Computed values

Nb on Sc's site in Al3Sc [Pm-3m] was studied in LAK + defect scattering theory (remark: not checked against measurements), where its residual resistivity in the dilute limit equals 6.76 μΩ cm per at.%. The reaction Si3H8 → SiH(SiH3)2* + H* on Si(100)-p(2×2) (bare surface, buckled dimers) (surface cell area 1.18 nm²) was studied in HSE06-D3(BJ)//r²SCAN+rVV10 (remark: not checked against measurements), where its reaction energy (from the separated reactants to the adsorbed products) equals -2.65 eV. Within a collision-limit estimate on r²SCAN-D4//PBE0-D3(BJ), the gas-phase reaction [In(OiPr)3]2 → 2 In(OiPr)3 (remark: not checked against measurements) is found to have a log10 of an upper bound on the high-pressure rate constant in s⁻¹ (200 °C) of -4.9, a log10 of an upper bound on the high-pressure rate constant in s⁻¹ (300 °C) of -0.6 and a log10 of an upper bound on the high-pressure rate constant in s⁻¹ (400 °C) of 2.3. Fe on B's site in BN [F-43m] (in its lowest form at each charge) was studied in HSE06 (remark: a doubtful electronic state; not checked against measurements), where its change in formation energy at a hydrostatic volume change of -1.5% (charge -1, Fermi level at the valence band top) equals 411 meV, its change in formation energy at a hydrostatic volume change of +1.5% (charge -1, Fermi level at the valence band top) equals -402 meV, its change in formation energy at -2% biaxial strain in the (001) plane (charge -1, Fermi level at the valence band top) equals 685 meV, its change in formation energy at +2% biaxial strain in the (001) plane (charge -1, Fermi level at the valence band top) equals -1056 meV, its change in formation energy at -1% strain under uniaxial stress along [110] (charge -1, Fermi level at the valence band top) equals 145 meV and its change in formation energy at +1% strain under uniaxial stress along [110] (charge -1, Fermi level at the valence band top) equals -252 meV. Within RPBE//rev-vdW-DF2, cyclo[C(CH2CH3)CH2CH2CH2CHCH]* on Ru(10-11) (remark: the same calculation in rev-vdW-DF2 missed its lab check) is found to have a formation energy (against CH4(g) and H2(g)) of 7.75 eV. the gas-phase dissociative ionization e⁻ + SnMe3(CH2tBu) → SnMe2(CH2tBu)⁺ + CH3 + 2 e⁻ was studied in ωB97M-V//ωB97X-D3(BJ) (remark: not checked against measurements), where its thermochemical threshold energy at 0 K equals 9.01 eV. Substitutional Cl on the C site in rocksalt tantalum carbide [Fm-3m, no. 225] was studied in GGA-PBEsol (remark: not checked against measurements), where its change in formation energy at a hydrostatic volume change of -1.5% equals 356 meV, its change in formation energy at a hydrostatic volume change of +1.5% equals -355 meV, its change in formation energy at -2% biaxial strain in the (001) plane equals 814 meV, its change in formation energy at +2% biaxial strain in the (001) plane equals -772 meV, its change in formation energy at -1% strain under uniaxial stress along [100] equals 176 meV and its change in formation energy at +1% strain under uniaxial stress along [100] equals -168 meV. Within r²SCAN+rVV10 + transition-state theory with a kT/h prefactor, dangling bond on a silicon atom with two Si and one O nearest neighbors, in the vicinity of the interface of the Si(001)/SiO2/HfO2 stack (0.5 Å into the Si from interface 4, the lower (001) face of Si against SiO2, total charge 0, reaction: Si-H + H2S → Si-SH + H2) (remark: one path at one site in one model; the products have a lower arrangement; not checked against measurements) is found to have a log10 of the zero-point-corrected reverse rate per second (at 125 °C) of 0.6 and a log10 of the zero-point-corrected reverse rate per second (at 400 °C) of 5.9. gas-phase fragmentation of the CFCl2⁻ anion to F⁻ and neutral CCl2 was studied in ωB97M-V//ωB97X-D3(BJ) (remark: not checked against measurements), where its dissociation energy at 0 K equals 2.88 eV. Within HSE06 (relaxed in HSE06), interstitial O in amorphous In-Ga-Zn oxide (In:Ga:Zn = 3:2:1) (at a site where it rests at charge 0 as a peroxide ion, with O bonded to Ga at 1.97 Å, Ga at 2.02 Å, Zn at 2.15 Å, and O bonded to In at 2.18 Å, Zn at 2.24 Å) (remark: a learned potential made the glass; not checked against measurements, and a related check on crystals missed; one site in one model) is found to have an effective correlation energy U of -0.38 eV. Substitutional Na on the Hf site in monoclinic hafnia [P2_1/c, no. 14] (net spin moment: 1 μB for charge 0, 0 μB for charge -1, metastable defect configuration for charge 0) was studied in r²SCAN (remark: this method missed its lab check), where its transition level above valence band (0/-1) equals 0.31 eV and its transition level below conduction band (0/-1) equals 4.27 eV. Within GGA-PBEsol, sphalerite-type Al0.67Sc0.33N with Mg and Hf occupying 2.08% and 2.08% of the cation sublattice, respectively (fully relaxed Al30Sc16HfMgN48 supercell, one special quasi-random structure) (remark: not checked against measurements) is found to have an energy relative to the wurtzite phase of 112.4 meV per formula unit. gaseous ZnCl(NH2) (name: amidochlorozinc) was studied in ωB97M-V without VV10//ωB97X-D3(BJ), where its dipole moment equals 2.26 D. Within ωB97X-D3(BJ), gaseous Ru(C2H5)(PhEt)I (PhEt: ethylbenzene) is found to have a dipole moment of 6.39 D. atomic C on the Si-terminated NbSi2(10-12) surface (1.0 C atoms/nm², most stable site) was studied in RPBE on rescaled rev-vdW-DF2 geometries (remark: the same calculation in rev-vdW-DF2 missed its lab check on pure metals), where its adsorption energy (C taken from gaseous CH4 minus 2 H2, negative if exothermic) equals 2.21 eV. Within r²SCAN+rVV10, the reaction Ru(tmm)(CO)3 → Ru(tmm)(CO)2* + CO (Ru(tmm)(CO)3 = tricarbonyl(trimethylenemethane)ruthenium) at a full inhibitor layer of trimethoxy(propyl)silane (bound by Si(nPr)(OMe)3 + H* → SiC5H13O2* + CH4O; 2.8 per nm²), less one molecule per cell, on a-SiO2 (4.1 OH/nm²) (surface cell area 1.45 nm²) (remark: not checked against measurements; an unconfirmed saddle; one patch of a glass that a learned potential made; the slab has a lower form) is found to have a transition-state energy (relative to the separated reactants) of 1.03 eV, an activation barrier (from the adsorbed state) of 1.87 eV and a shift of the transition-state energy by the inhibitor (inhibited less uninhibited surface, each at its best site) of 0.00 eV.